Simulation summary

crystal  case  functional  remark  result
wurtzite-structure GaN with 8.33% of its cation sites occupied by B  (0001) film at -1% biaxial strain, one quasi-random Ga44B4N48 cell, single domain  r2SCAN meta-GGA  not checked against measurements  piezoelectric stress coefficient e33 0.33 C/m²; piezoelectric stress coefficient e31 -0.46 C/m²; piezoelectric stress coefficient e15 -0.30 C/m²; e31,f -0.54 C/m²
o-Hf0.5Zr0.5O2 (Pca2₁, polar)  (111) film at +2% biaxial strain, one quasi-random Hf16Zr16O64 cell, single domain, axis 1 the long one and 3 along the polarization as counted from fluorite  DFT-LDA  not checked against measurements  piezoelectric stress coefficient e33 -1.47 C/m²; piezoelectric stress coefficient e31 -1.81 C/m²; piezoelectric stress coefficient e32 -1.63 C/m²; piezoelectric stress coefficient e15 -0.29 C/m²; piezoelectric stress coefficient e24 0.78 C/m²